Calculated properties

Task: estimate the SCAN result for the (110) surface of AcOH (F-43m) (10.3 Å film).
Answer: calculated minimum direct band gap 3.652 eV

Q: What does optB88-vdW give for a neutral vacancy on the Al sublattice in MgPt2Al (#139) (periodic cell with 32 atoms)?
A: The DOS within ~0.4 eV of EF is 0.235 states/eV per atom.

Q: What does PET-OMAD-S+D3(BJ) (machine-learned potential) give for Sc2Se3 (#164) (remark: without LO-TO splitting)?
A: The highest phonon wavenumber at q = 0 (without LO–TO splitting) is 299 cm⁻¹.

Q: What does MACE-MPA-0 (machine-learned potential) give for In2Ga4PAs5 (P3m1)?
A: The bulk modulus B is 59 GPa.

Q: What does revTPSS give for MgPb4S4Se (#44)?
A: The reciprocal of the direction-averaged inverse hole effective mass is 0.247 m₀.

Q: What does PBEsol give for ordered ScTe0.375Se0.625 (#44)?
A: The DOS within ~0.4 eV of EF is 0.583 states/eV per atom and the ΔH_mix relative to ScTe (P63/mmc) and ScSe (P63/mmc) is 43.73 meV/atom.

Q: What does HSE06 give for Sc3Ru2Ni (#123)?
A: The calculated energy band gap is 0.0 eV.

Task: estimate the r2SCAN result for a (111)-oriented NbRh3 surface (#221) (8.9 Å slab).
Answer: E_surf 2.5 J m⁻²

Q: What does HISS give for a (110) film of La2Ti2O7 (roughly 12 angstroms thick, using the ordered phase's crystallographic axes, outermost oxygen atoms replaced by sulfur)?
A: The calculated minimum direct band gap is 4.864 eV.

Task: estimate the HSE06 result for Ag3AuSn4Sb4 (#215).
Answer: maximum zone-centre phonon frequency ω_max of the modelled cell 115.6 cm⁻¹ and ΔH_mix relative to AgSnSb (F-43m) and AuSnSb (F-43m) -1.02 meV/atom

Task: estimate the r2SCAN result for a (110)-oriented Mg3Y2Sc surface (#123) (7.8 Å slab).
Answer: DOS within ~0.2 eV of EF 1.301 states/eV per atom

Task: estimate the HSE12s result for a neutral Ga-on-Al antisite defect (next to 4 N) in Ga6Al2N5As3 (#1) (periodic cell with 32 atoms).
Answer: DOS within ~0.4 eV of EF 0.028 states/eV per atom